{"compound": "Ba2CaScSb2", "space_group": "P-4m2, tetragonal", "method": "PET-MAD-S 1.6 (machine-learned potential)", "elastic constant C44 [GPa]": 18.70, "ν_VRH": 0.268}